Computed values

Crystal  Symmetry  Case  Functional  Remark  Result
Si(001)-(2×1):Cl at an in-plane strain of −3.0%  -  reaction SiCl2(g) + Cl* → SiCl3* (insertion in a surface bond) at a surface Si atom, 2.22 nm² supercell  RPBE//r2SCAN+rVV10  not checked against measurements  activation energy from the adsorbed state 0.98 eV; relative energy of the transition state (zero = separated reactants) 1.12 eV; activation energy for the back reaction 1.13 eV; overall energy barrier (largest rise from any state to a later one) 1.12 eV
Ge  Fd-3m  Sb on Ge's site at the Lomer edge dislocation, Burgers vector 1/2⟨110⟩, line along ⟨110⟩, glide plane (001), core structure: 5/7 ring, one defect per 16.1 Å of line  r2SCAN  the crystal between the cell's cores is strongly sheared  nearest-neighbor distance of Sb in bulk, q = +1 2.63 Å; Löwdin atomic charge on Sb in the bulk (q = +1) 0.37 e
silicon carbide (SiC)  P6_3mc  4H structure, compressive strain applied along [2-1-10], other strain components free to relax  r2SCAN  -  lateral strain ε_lat parallel to [0001] at 0.8% axial shortening 0.1 %; lateral strain ε_lat parallel to [0001] at 2% axial shortening 0.1 %; lateral strain ε_lat parallel to [0001] at 4% axial shortening 0.3 %; lateral strain ε_lat parallel to [0001] at 6% axial shortening 0.4 %; lateral strain ε_lat parallel to [0001] at 8% axial shortening 0.5 %; lateral strain ε_lat parallel to [0001] at 10% axial shortening 0.6 %
indium gallium oxide (amorphous, 1 In per 1 Ga)  -  O atom (bonded to 1 In and 2 Ga; to 2 In and 2 Ga without the defect; 3.99 Å from the defect) at interstitial H (charge +1; as a hydroxyl; nearest metals Ga at 2.5 Å, Ga at 2.7 Å, In at 2.7 Å, In at 2.7 Å and Ga at 2.8 Å)  r2SCAN  such values missed their lab check; a learned potential made the glass  C_Q(¹⁷O) 5.19 MHz; η_Q 0.23
gaseous GaEt3  -  name: triethylgallium (TEGa)  binary-encounter-Bethe (BEB) theory on Hartree-Fock orbitals with an ωB97M-V threshold  not checked against measurements  maximum of the total ionization cross section σ_ion(E) for electron collisions 20.3 Å²; electron energy at the ionization cross section maximum 73 eV
polar orthorhombic (Pca21) Hf0.5Zr0.5O2 with Lu on 12.5% of the cation sites and Nb on 12.5% of the cation sites  -  stress-free, one quasi-random Hf12Zr12Lu4Nb4O64 cell, uniform polarization reversal with the polar and spacer layers swapping roles  LDA  the same calculation in r2SCAN+rVV10 missed its lab check; another path to the same state is lower; real films switch at far lower fields  intrinsic coercive field from max. dE/dP along the path, forward switching 16.3 MV/cm; intrinsic switching field from the maximum slope of the energy path, backward 18.1 MV/cm
product complex that precedes separation into Al(CH3O)(CH3)2 and Si(CH3)(OSiH3)3 in the vapor-phase Al(CH3)3 + Si(OCH3)(OSiH3)3 reaction  -  singlet; second reactant: a molecular model of a methoxy group; surface modeled: silica  r2SCAN-D4//ωB97X-D3(BJ)  not checked against measurements  ΔH_298 with respect to the isolated reactants -116.1 kJ mol⁻¹
hydrogenated amorphous silicon carbide (a-SiC:H, 42 at.% H, Si40C44H60 cell)  -  one HCl molecule, at the critical doorway of a single cell, a ring made of 10 Si and 10 C, centred 1.63 Å from the nearest atom in the unperturbed glass structure, closest approach (H–H) of 1.46 Å  transition-state theory on r2SCAN+rVV10  not checked against measurements; the glass is a bond-switching model; for the intact gas, which may also react with the glass; uncertain by an order of magnitude or more; a real film may be far more permeable  log10 of that cell's dilute-gas permeability in mol/(m s Pa) at 25 °C -52.9; log10 of that cell's dilute-gas permeability in mol/(m s Pa) at 200 °C -39.2; log10 of that cell's dilute-gas permeability in mol/(m s Pa) at 400 °C -32.2
Al(CH3CH(CH2)CH3)3Cl* + Ir(CO)3* → Al(CH3CH(CH2)CH3)2Cl* + Ir(CH3CH(CH2)CH3)(CO)3* on the Al/Ir-terminated IrAl(110) surface  -  -  harmonic transition-state theory on optB88-vdW//rev-vdW-DF2  the same calculation in rev-vdW-DF2 missed its lab check on barriers; an adsorbate has partly split; the barrier may be far too high, as the path may not begin at the reactant's lowest pose; the path may not begin at the reactant's pose  log10(k_rev/s⁻¹) at 300 °C, per site at unit coverages -8.7
N occupying the oxygen site in amorphous 2:1:1 In-Ga-Zn oxide  -  in place of an O atom that was bonded to four In atoms at 2.10, 2.17, 2.19 and 2.38 Å  HISS  a learned potential made the glass; not checked against measurements, and a related check on crystals missed; one site in one model  energy of the oxygen vacancy filling reaction with half a molecule of N2 (defect charge 0 unfilled and -1 filled, Fermi level at the conduction band minimum, negative if favoured) -0.64 eV; energy of the oxygen vacancy filling reaction with half a molecule of N2 (defect charge +2 unfilled and -1 filled, Fermi level at the conduction band minimum, negative if favoured) -2.26 eV
near-interface H interstitial in Si4O5N2/Si(001)  -  amorphous Si4O5N2 layer, 0.5 Å away from interface 1, bonded to 1 silicon atom(s) when the charge is +1 and 1 when it is -1  r2SCAN  one site in one model; one charge is only metastable; includes a wider rearrangement of the stack; a lower state of another sort isn't counted; the H stays a proton, with its electrons on the stack's own atoms; not converged with the cell's size; the same calculation in HSE06 missed its lab check  defect level (+1/0) above E_V of silicon 0.92 eV; defect level (0/-1) above E_V of silicon -0.42 eV
gallium nitride (GaN)  -  interstitial nitrogen (N_i), charge 0, spin 1/2, about Cs symmetry, nucleus: Ga with 4 N at 1.90 to 1.93 Å, 1.9 Å from the atom with the most spin  DD-PBE0 on HSE06 geometries  the isotropic part lacks core polarization  A_iso(⁶⁹Ga) -70.7 MHz; axial hyperfine coupling constant b of ⁶⁹Ga (with A∥ = a + 2b) -3.21 MHz
P21/c Hf0.5Zr0.5O2 with 3.12% of the cations replaced by Ba, charge-balanced by O vacancies at 1.56% site concentration  -  coherent with the (001) plane of the polar phase at -3% biaxial strain, in its own most stable orientation, one SQS supercell (Zr16Hf15BaO63)  PBEsol  not checked against measurements  calculated bandgap (counting any defect levels) 3.70 eV
Al/1T-SnS2 monolayer with one upper-face S monovacancy (one Al atom, no substrate)  -  -  HSE06+rVV10 on r2SCAN+rVV10 geometries  the same calculation in r2SCAN+rVV10 missed its lab check; a site away from the opening is lower  adsorption energy at the most stable site, relative to the isolated atom (positive = bound) 4.71 eV; energy at the most stable site relative to an adatom on the pristine sheet -1.28 eV
a-Al2O3 (7.2 OH/nm²)  -  reaction Mo(cht)(CO)3 → Mo(cht)(CO)2* + CO (Mo(cht)(CO)3 = tricarbonyl(cycloheptatriene)molybdenum) at a full inhibitor layer of acetic acid (bound by AcOH + OH* → C2H3O2* + H2O; 5.4 per nm²), less one molecule per cell,, surface cell area 1.11 nm², p = 10 Pa  transition-state theory on rev-vdW-DF2//r2SCAN+rVV10  not checked against measurements; a spectator ligand has slipped on or left its metal; one patch of a glass that a learned potential made; the reference layer relaxed to a lower form; the slab has a lower form; with estimated vibrations  log10 of the net rate per site in s⁻¹ at 150 °C, ignoring competing reactions -28.5; log10 of the net rate per site in s⁻¹ at 250 °C, ignoring competing reactions -23.5; log10 of the net rate per site in s⁻¹ at 350 °C, ignoring competing reactions -20.0
adsorbed RuF5 + adsorbed H → adsorbed RuF4 + adsorbed HF on Ru/Si-terminated CsCl-type RuSi(110)  -  -  rev-vdW-DF2  this method puts whole depositions too far uphill  ΔE_r (each adsorbed species calculated separately) 0.10 eV